We ran r²SCAN+rVV10 on Ag9NO11Si2 (space group #1) and found that its enthalpy of formation is -0.95 eV per atom.